Calculated properties

Compound	System	Functional	Remark	Excess stress per face along the cell's 7.13 Å edge (positive if tensile) [N/m]	Excess stress per face perpendicular to the cell's 7.13 Å edge (positive if tensile) [N/m]	Magnitude of the shear excess stress per face along the cell's 7.13 Å edge [N/m]
a free-standing (111) film of 5 cation layers cut from rhombohedral (R3) HfO2	indexed on a 5.1 × 5.1 × 5.1 Å cell, 1×2 cell, with 1 × (O²⁻ added on the positive face and O²⁻ taken off on the negative face) per 88 Å² cell, faces named by its polarization as cut	r²SCAN+rVV10	not checked against measurements; the film left that phase as it relaxed, and what it became depends on the search	-0.14	3.73	1.97